DFT results

monoclinic CaAl₄O₇ (calcium aluminum oxide) [C2/c, monoclinic] | DFT-PBE | mean interatomic distance between aluminum and its 4 nearest neighbouring atoms: 1.782 Å